DFT results

According to vdW-DF, carbon disulphide (No. 136) (under biaxial strain of +2.25% in the (001) plane, other dimensions fixed) has a computed energy gap of 2.85 eV.